First-principles data

GGA-PBE predicts that Mg2(BH4)3H (R32) has a net spin moment of 0.00 μB/atom.
GGA-PBE gives EuIn₂ (#194) a net spin moment of 2.34 μB/atom.